formula, case, theory, remark, result
Si_C near the nitrided SiO₂/4H-SiC(112̄0) heterointerface, "6.8 Å into the 4H-SiC from interface 2, at a site bonded to 4 Si", DFT-HSE06, one site in one model, "M_tot (spin) for charge state +2 2 Bohr magnetons; Si–Si bond length, the shortest bond of the Si atom, in charge state +2 2.175 angstrom; IAO partial charge on Si (charge state +2) 0.01 e; largest Hirshfeld-projected spin on any one atom, an Si atom, charge state +2 0.44 Bohr magnetons"
Zr-substitutional Co in freestanding ML 1T-ZrSe₂, -, DFT-HSE06, "such sites, shapes and spins missed their lab check", "total spin magnetization for charge state -2 3 Bohr magnetons; distance from Co to the nearest Se atom, charge state q = -2 2.69 angstrom; Bader partial charge on the Co atom, cell charge -2 0.95 e"
interstitial Si near the interface of Si4O5N2 on Si(001), "1.6 Å into the Si from interface 1, bonded to 5 Si at charge +2, bonded to 4 Si at charge -1", DFT-HSE06, one site in one model; the defect moves or rebonds away from this site; its depth differs with its charge, "M_tot (spin) for charge state +2 0.00 Bohr magnetons; Si–Si bond length, the shortest bond of the Si atom, in charge state +2 2.380 angstrom; IAO partial charge on Si (charge state +2) 0.01 e"
In on Hf's site near the interface of amorphous HfO2 on amorphous InGaZn4O7, "2.0 Å into the amorphous HfO2 from interface 2, at a site bonded to 8 O", DFT-HSE06, one site in one model, "M_tot (spin) for charge state -1 0.00 Bohr magnetons; nearest-neighbour distance of the In atom (In–O), q = -1 2.082 angstrom; IAO partial charge on In (charge state -1) 1.13 e"
molybdenum interstitial in amorphous Ga₂O₃, "charge +3, mean over cells' lowest sites", DFT-r2SCAN, a learned potential made the glass; charge or spin leaves the guest in some cells, total magnetic moment 2 Bohr magnetons
germanium adatom on a free-standing trigonal-prismatic (2H) MoTe₂ monolayer, -, DFT-HSE06, "such sites, shapes and spins missed their lab check", "total spin magnetization for charge state +2 0.0 Bohr magnetons; distance from Ge to the nearest Te atom, charge state q = +2 2.69 angstrom; h_Ge above the outer atomic plane (q = +2) 1.54 angstrom; Bader partial charge on the Ge atom, cell charge +2 0.56 e; total spin magnetization for charge state +1 1 Bohr magnetons; distance from Ge to the nearest Te atom, charge state q = +1 2.76 angstrom"
a Si dangling bond (backed by three N) with added SH near the interface of Si3N4 on the polar faces of GaN, "5.1 Å into the amorphous Si3N4 from interface 2, the N face, (000-1), of GaN against Si3N4", DFT-HSE06, one site in one model, M_tot (spin) for charge state 0 0.00 Bohr magnetons
carbon interstitial close to the amorphous Al₂O₃/amorphous InGaZnO₄ interface, "0.8 Å into the amorphous InGaZnO4 from interface 1, bonded to 1 Ga + 1 O at charge +2", DFT-HSE06, one site in one model, "M_tot (spin) for charge state +2 0.00 Bohr magnetons; nearest-neighbour distance of the C atom (C–O), q = +2 1.116 angstrom; IAO partial charge on C (charge state +2) 0.37 e"
C on O's site with added H near the interface of amorphous Al2O3 on β-Ga2O3(-201), 3.4 Å into the β-Ga2O3 from interface 1, DFT-HSE06, one site in one model, M_tot (spin) for charge state +1 0.00 Bohr magnetons
Se-site Nb in free-standing 2H-MoSe₂ single layer, -, DFT-HSE06, "such sites, shapes and spins missed their lab check", "total spin magnetization for charge state +1 0.0 Bohr magnetons; distance from Nb to the nearest Mo atom, charge state q = +1 2.54 angstrom; Bader partial charge on the Nb atom, cell charge +1 0.95 e; total spin magnetization for charge state 0 1 Bohr magnetons; distance from Nb to the nearest Mo atom, charge state q = 0 2.61 angstrom; Bader partial charge on the Nb atom, cell charge 0 0.88 e"
C dangling bond (backed by three C) near the SiO₂/diamond(111) interface, 0.9 Å into the diamond from interface 2, DFT-HSE06, one site in one model, "M_tot (spin) for charge state 0 1 Bohr magnetons; C–C bond length, the shortest bond of the C atom, in charge state 0 1.493 angstrom; IAO partial charge on C (charge state 0) 0.00 e; largest Hirshfeld-projected spin on any one atom, an C atom, charge state 0 0.61 Bohr magnetons"
O_i near Al₂O₃/Ga-terminated GaAs(001), "6.2 Å into the amorphous Al2O3 from interface 1, the upper cation-terminated (001) face of GaAs against Al2O3, bonded to 1 Al + 1 O at charge 0, bonded to 3 Al at charge -2", DFT-HSE06, one site in one model, "M_tot (spin) for charge state 0 0.00 Bohr magnetons; O–O bond length, the shortest bond of the O atom, in charge state 0 1.422 angstrom; IAO partial charge on O (charge state 0) -0.46 e"
Si vacancy near the SiO₂/relaxed Si₀.₇₅Ge₀.₂₅(001) interface, "7.9 Å into the Si0.75Ge0.25 from interface 1, at a site bonded to 1 Ge + 3 Si", DFT-HSE06, one site in one model, M_tot (spin) for charge state +2 0.00 Bohr magnetons; closest Si···Ge approach across the vacancy at charge state +2 3.71 angstrom
one HCl molecule on free-standing monolayer 1H-MoS2 with a vacancy of one Mo and all its six S neighbours, dissociated and chemisorbed, RPBE-D3(0) on r2SCAN+rVV10 geometries, "one such state, which may not be the lowest", "total spin magnetic moment 2 Bohr magnetons; largest opposing on-site moment, absolute value inside the PAW augmentation sphere 0.12 Bohr magnetons; largest on-site moment in the PAW sphere, magnitude 0.48 Bohr magnetons"
an As vacancy near the interface of Al2O3 on In0.5Ga0.5As(110), "9.1 Å into the In0.5Ga0.5As from interface 2, the lower (110) face of In0.5Ga0.5As against Al2O3, at a site bonded to 2 Ga + 2 In", DFT-HSE06, one site in one model, M_tot (spin) for charge state -1 0.00 Bohr magnetons; closest Ga···In approach across the vacancy at charge state -1 2.91 angstrom
sulfur on the oxygen site near the a-HfO₂/1L-WS₂ interface, "1.3 Å into the amorphous HfO2 from interface 1, at a site bonded to 3 Hf", HSE06+D3(BJ), one site in one model, "M_tot (spin) for charge state +1 1 Bohr magnetons; nearest-neighbour distance of the S atom (S–Hf), q = +1 2.572 angstrom; IAO partial charge on S (charge state +1) -0.37 e; largest Hirshfeld-projected spin on any one atom, an S atom, charge state +1 0.57 Bohr magnetons"
V_O + F near the interface of a-ZrO₂ on a-SiO₂, 0.3 Å into the amorphous ZrO2 from interface 1, DFT-HSE06, one site in one model, "M_tot (spin) for charge state +1 0.00 Bohr magnetons; nearest-neighbour distance of the F atom (F–Si), q = +1 1.627 angstrom; IAO partial charge on F (charge state +1) -0.51 e"
interstitial H near the interface of Al2O3 on Si(001), "1.0 Å into the amorphous Al2O3 from interface 2, the lower (001) face of Si against Al2O3, bonded to 1 O at charge +1, bonded to 1 Si at charge -1", DFT-HSE06, one site in one model; its depth differs with its charge, "M_tot (spin) for charge state -1 0.00 Bohr magnetons; nearest-neighbour distance of the H atom (H–Si), q = -1 1.536 angstrom; IAO partial charge on H (charge state -1) -0.20 e"
a Ge dangling bond (backed by two Ge and one Si) with N in place of the Ge near the interface of SiO2 on relaxed Si0.25Ge0.75(001), 0.5 Å into the Si0.25Ge0.75 from interface 2, DFT-HSE06, one site in one model, "M_tot (spin) for charge state -1 1 Bohr magnetons; nearest-neighbour distance of the N atom (N–Si), q = -1 1.728 angstrom; IAO partial charge on N (charge state -1) -0.95 e; largest Hirshfeld-projected spin on any one atom, an Ge atom, charge state -1 0.13 Bohr magnetons"
substitutional Zn on an Hf site near the amorphous HfO₂/amorphous InGa₃Zn₂O₈ interface, "0.9 Å into the amorphous HfO2 from interface 2, at a site bonded to 6 O", DFT-HSE06, one site in one model, "M_tot (spin) for charge state -2 0.00 Bohr magnetons; nearest-neighbour distance of the Zn atom (Zn–O), q = -2 1.930 angstrom; IAO partial charge on Zn (charge state -2) 1.53 e"
one F atom on unsupported pristine monolayer WSe₂ in the 1H phase, at the transition state for passing through, rev-vdW-DF2 on r2SCAN+rVV10 geometries, -, total spin magnetic moment 1 Bohr magnetons
an O vacancy with added H near the interface of HfO2 on Ge(001), "0.4 Å into the amorphous HfO2 from interface 1, the upper (001) face of Ge against HfO2", DFT-HSE06, one site in one model, "M_tot (spin) for charge state +3 0.00 Bohr magnetons; nearest-neighbour distance of the H atom (H–Ge), q = +3 1.569 angstrom; IAO partial charge on H (charge state +3) -0.14 e"
V_O + N near the interface of a-Al₂O₃ on a-InGa₃Zn₂O₈, 0.7 Å into the amorphous Al2O3 from interface 1, DFT-HSE06, one site in one model, "M_tot (spin) for charge state +4 1 Bohr magnetons; nearest-neighbour distance of the N atom (N–O), q = +4 1.291 angstrom; IAO partial charge on N (charge state +4) 0.15 e; largest Hirshfeld-projected spin on any one atom, an N atom, charge state +4 0.58 Bohr magnetons"
an N vacancy with added 2 F near the interface of Al2O3 on Al0.25Ga0.75N(0001), "1.5 Å into the Al0.25Ga0.75N from interface 1, the Ga face, (0001), of Al0.25Ga0.75N against Al2O3", DFT-HSE06, one site in one model, "M_tot (spin) for charge state 0 1 Bohr magnetons; largest Hirshfeld-projected spin on any one atom, an Ga atom, charge state 0 0.41 Bohr magnetons"